First-principles data

r2SCAN predicts that Pt1 S2 Se4 V2 [C2/m] has a theoretical band gap of 0.0 eV.
PBEsol gives tetragonal CsAuBr3 perovskite [I4/mmm] (-2.4% biaxial strain in the (001) plane, other dimensions held) (remark: doubtful: the gap is so narrow that the bands may be crossed or inverted) a theoretical band gap of 0.1 eV. In the lab, unstrained CsAuBr3 (distorted perovskite, I4/mmm) shows an optical gap of 1.6 eV (optical reflectivity).
r2SCAN gives Ru5 W1 [P-62m] (in the WAu5 lattice) a theoretical band gap of 0.0 eV.
r2SCAN predicts that rock-salt SnTe [Fm-3m] (+1.5% uniaxial strain along [111]) has a theoretical band gap of 0.0 eV. When unstrained SnTe (NaCl type, Fm-3m) is measured, the band gap is 0.3 eV.
HSEsol+SOC predicts that La3 Rh1 Te2 [I4/mmm] has a theoretical band gap of 0.0 eV.
TPSS predicts that rock-salt SiC has a theoretical band gap of 0.0 eV. In experiments on SiC (6H, P63mc), the band gap is 2.86 eV (298 K, indirect).
r2SCAN predicts that Zr2TiC2 [P4/mbm] has a theoretical band gap of 0.0 eV.
MS2 gives Cs1 O3 Rb1 Sn2 [R-3m] (sheared by +1.2% between the [1-100] and [0001] axes) a theoretical band gap of 1.3 eV.
HSE06 gives BaSeP2O8 [C2/m] (-3% biaxial strain in the (001) plane) a theoretical band gap of 4.1 eV.
TM gives PbCd3S4 [Pm] (+2.25% biaxial strain in the (001) plane) (remark: doubtful: it relaxed to a cell whose proportions differ from the given one's by over 8%) a theoretical band gap of 1.2 eV.
LAK predicts that O5 Sr2 Ti2 [P4/mmm] has a theoretical band gap of 0.0 eV.
r2SCAN predicts that Nb1 Sb1 Ti2 [P4/mmm] has a theoretical band gap of 0.0 eV.
PBEsol gives HfIr2NiGe2 [P-4m2] a theoretical band gap of 0.0 eV.
TM predicts that Mo1 S7 Te1 W3 [P3m1] has a theoretical band gap of 0.3 eV.
mBEEF predicts that As1 Ca1 Fe1 P1 Rh1 [Imm2] has a theoretical band gap of 0.0 eV.
CAM-B3LYP predicts that Ga2 Se4 Te1 [I4/m] (uniaxial strain ∥ [001]: +2%) has a theoretical band gap of 4.8 eV.